Calculated properties

crystal & case & functional & remark & harmonic normal-mode frequency [cm⁻¹] \\
\hline
OH-terminated amorphous InGaZnO$_{4}$ (6.9 OH nm⁻²) & band of the Ga-O stretch of O bonded to Ga and Si (mixed with the antisymmetric Si-Cl stretch of Cl bonded to Si; the lower in wavenumber of 2 such; one mode per cell) at the reacting site after the step O-H* + O-Si(SiCl3)Cl2* → (O)2Si(SiCl3)Cl* + HCl (earlier: Si2Cl6 binds at O-H and loses Cl as HCl; SiCl3 = trichlorosilyl), 1.2 nm² cell & rev-vdW-DF2 & such values missed their lab check in r2SCAN+rVV10; one small patch, and a learned potential made the glass; the product may have lower forms & 530 \\